Compound	Space group	Method	Remark	Result
LiIr2Te4	P-3m1	r2SCAN+rVV10	-	crystal density 9.52 g/cc; cohesive energy of the solid 4.31 eV per atom; density of states at the Fermi energy 0.201 per eV per atom
CaPb2MgTe2O12	I41md	DFT-HSE06	-	calculated band gap with SOC 1.86 eV
triclinic Sr16Ge3As2Te7	P1	r2SCAN+rVV10	-	heat of formation -1.45 eV per atom
hexagonal ThCeO4(10-10) surface	P63mc	r2SCAN+rVV10	-	VBM depth below vacuum 4.27 eV
orthorhombic CrHgO4	Pnma	DFT-r2SCAN	-	magnetic moment per atom 0.00 μ_B/atom
triclinic AlCu6GdSb6F42	P-1	DFT-r2SCAN	the magnetic order is undecided	largest local moment 6.81 Bohr magnetons; μ_0M 0.00 T; absolute value of the spin polarization at E_F 0.00 %
AlWO4	P21/c	r2SCAN+U	-	shear modulus G 152 GPa; Young's modulus of elasticity 383 GPa
Bi3SnO7	C2221	r2SCAN+rVV10	-	mean atomic volume 14.5 Å³ per atom